Simulation summary

At the r2SCAN+U level, Ti₆VO₁₂ (No. 2) shows a ΔEf of -3.13 eV/atom. According to r2SCAN, BiScSbO6 (P-31c) has a ΔEf of -1.98 eV/atom. At the r2SCAN level, Ce4Y2O11 (P-4m2) shows a ΔEf of -3.70 eV/atom. According to r2SCAN, CrSnS₂ (No. 166) has a ΔEf of -0.74 eV/atom. At the r2SCAN level, SrMg3Zn3 (P63/m) shows a ΔEf of -0.07 eV/atom. At the r2SCAN+rVV10 level, Sr2PdSi (R3m) shows a ΔEf of -0.59 eV/atom. At the r2SCAN+U level, Na₂SrNpBr₈ (No. 10) shows a ΔEf of -1.85 eV/atom. According to r2SCAN+rVV10, InSeI (No. 156) has a ΔEf of -0.65 eV/atom. According to r2SCAN, Co7Ga3 (C2/m) has a ΔEf of -0.11 eV/atom. At the r2SCAN+U+rVV10 level, Tl₂MnCl₆ (No. 225) shows a ΔEf of -1.16 eV/atom. According to r2SCAN+rVV10, AgHgBr2Cl (P21/m) has a ΔEf of -0.54 eV/atom. At the r2SCAN level, Ni2PdPtTe6 (R3) shows a ΔEf of -0.23 eV/atom.